DFT results

According to BEEF-vdW, orthorhombic TiV$_{2}$Mn (100) (#71) (5.8 Å thick) has a density of states within about 0.2 eV of the Fermi level of 1.183 states/eV per atom, a spin polarisation near the Fermi level of 20.86 % and a largest spin moment on one atom of 3.228 μB.
According to DFT (PBEsol), a ruthenium atom occupying a tantalum lattice site (RuTa) (6-fold site) in orthorhombic LiSrHTa$_{2}$O$_{7}$ (#40) (Ru doping level: 12.5%) has a net spin moment of the cell of 3 μB.
At the r²SCAN+D3(BJ) level, Zr2SnTiTe8 (C2/m) shows a mean distance from Zr to its 6 nearest neighbours of 2.899 Å and a mean distance from Sn to its 6 nearest neighbours of 2.957 Å.
According to r2SCAN meta-GGA, Zr2Ti2PdAu (I-4m2) has a formation energy of -0.41 eV/atom.
According to r2SCAN meta-GGA, a copper atom occupying a rhodium lattice site (CuRh) in A15 Cr$_{3}$Rh (1 out of 8) has a density of states within about 0.4 eV of the Fermi level of 1.287 states/eV per atom.
At the r2SCAN meta-GGA level, monoclinic Mg$_{2}$Ga$_{2}$Al$_{3}$ (001) (#12) (13.3 Å thick) shows a calculated band gap of 0.00 eV.
According to HSE06 hybrid DFT, a thin film exposing the (001) face of TiTa$_{2}$W$_{8}$ (film thickness ~14 Å, plane indexed on the ordered lattice) has a calculated band gap of 0.00 eV.
According to BEEF-vdW, a neutral gallium-on-iridium antisite defect (GaIr) in tetragonal BaIrGa$_{6}$ (#123) (32-atom cell, μ$_{i}$ = μ$_{i}$(pure element)) (remark: doubtful: it includes the strain energy of another functional's geometry) has a formation energy of 1.04 eV.